| crystal | symmetry | case | theory | result |
|---|---|---|---|---|
| ZnxMg1−xTiO3 (x = 0.375) | R-3 | random solid solution | r2SCAN meta-GGA | ⟨dNN(Zn–O)⟩ 2.12 Å; ⟨dNN(Mg–O)⟩ 2.10 Å |
| Ca4Bi0.467P1.533O | I4/mmm | random alloy | r2SCAN+rVV10 | ⟨dNN(Ca–Bi)⟩ 3.25 Å; ⟨dNN(Ca–P)⟩ 3.11 Å |
| HgSe1−xTex (x = 0.262) | P3221 | random solid solution | r2SCAN+rVV10 | ⟨dNN(Hg–Se)⟩ 2.54 Å; ⟨dNN(Hg–Te)⟩ 2.69 Å |
| BaxSr1−xCu2O2 (x = 0.5) | I41/amd | random solid solution | r2SCAN meta-GGA | ⟨dNN(Ba–O)⟩ 2.79 Å; ⟨dNN(Sr–O)⟩ 2.64 Å |